First-principles data

ordered Ga0.5Al0.5InO3 (Cm, monoclinic) | MACE-MPA-0 (machine-learned potential) | compression modulus: 145 GPa
ScNbB2 (Pmn2_1, orthorhombic), neutral V(Nb) center, simulation box of 32 atoms | DFT-PBE | mean radial displacement of the defect's first coordination shell (positive outward): 0.023 Å | maximum change in position of a host atom: 0.177 Å
AuCuSn2 (P-3m1, trigonal) | DFT-PBEsol | volume: 20 Å3/atom
Pd2TeS3 (Pc) | DFT-r2SCAN (remark: doubtful: it includes the strain energy of another functional's geometry) | formation enthalpy: -0.3 eV/atom
MoSTe (R3m, rhombohedral), ultrathin sheet, N = 2 layers | rVV10 | cleavage energy E_cl: 0.7 J m⁻²
ordered Hf0.25Ti0.75N (P4/mmm, tetragonal), neutral V(N) center (next to 1 Hf and 5 Ti), vs. pure elements, 32 atoms/cell | PET-OMat-S (machine-learned potential) | E_form: 2.9 eV
alpha-LiH2N (I-4, tetragonal), neutral V(Li) center (13-fold site), simulation box of 32 atoms | DFT-HSE06 | calculated width of the largest electronic gap close to E_F: 2.869 eV | calculated electronic gap between occupied and empty levels: 1.255 eV | total spin magnetic moment of the cell: 1 μB | largest on-site spin moment: 0.349 μB
rutile GeO2 (P42/mnm), (001) surface, 7.2 Å film | AM05 | EA: 6.4 eV
Sn2CGe (P6_3mc, hexagonal) | DFT-PBEsol | lowest q = 0 optical phonon frequency ν_opt (minus sign if imaginary): 35.12 cm⁻¹
ordered Mg0.25Zn0.75F2 (Immm, orthorhombic) | SevenNet-l3i5 (machine-learned potential) | compression modulus: 96 GPa
LaH3 (Fm-3m), (110) surface, 9.8 Å film | DFT-PBE | EA: 1.7 eV
manganese monoantimonide, slab model of the (11-20) surface, approx. thickness 8 Å, Pt instead of the outermost Mn | DFT-PBEsol | workfunction: 4.9 eV
CaGa4O7 (C2/c) | PBEsol+D3(BJ) | calculated width of the largest electronic gap close to E_F: 2.463 eV | calculated electronic gap between occupied and empty levels: 2.463 eV
ThFeB4 (Cmmm, orthorhombic) | DFT-PBEsol | formation enthalpy: -0.6 eV/atom
rock-salt YN (Fm-3m), (110) surface, 5.1 Å film | DFT-PBEsol | ⟨d_NN⟩: 2.350 Å | geometric slab thickness excluding atomic radii: 3.256 Å | shortest nearest-neighbor distance: 2.334 Å
CdZnPF (P-6m2, hexagonal), (11-20)-oriented surface, 8.1 Å thick | DFT-r2SCAN | ionization energy: 5.3 eV